Calculated properties

a shorted capacitor of wurtzite Al0.67Sc0.33N (0001) on Ti-ended TiN(111) and under Ru(0001), 8 cation planes thick, ordered alloy with zigzag chains of the rarer cation, rock-salt TiN and hcp Ru strained to fit the film, abrupt single-domain model, polarized toward the top interface, planes counted from the interface that the polarization points away from by r²SCAN+rVV10 (remark: not checked against measurements; the bottom electrode is strained by up to 5.6%) -> local density of states at the Fermi energy in cation plane 7 0.013 per eV per cation, local density of states at the Fermi energy in cation plane 8 0.050 per eV per cation
orthorhombic (Pca2_1) Hf$_{0.5}$Zr$_{0.5}$O$_2$(001) ferroelectric capacitor with Ti-terminated TiN(111) electrodes at zero bias, 8 cation planes thick, ordered alloy, rock-salt TiN strained to fit the film, abrupt single-domain model, polarization counted from cubic fluorite, with 1/6 O added for each outermost cation at its top interface, polarized away from the top interface, planes counted from the interface that the polarization points away from by r²SCAN+rVV10 (remark: not checked against measurements; the film became distorted at an interface) -> local density of states at the Fermi energy in cation plane 7 0.070 per eV per cation, local density of states at the Fermi energy in cation plane 8 0.36 per eV per cation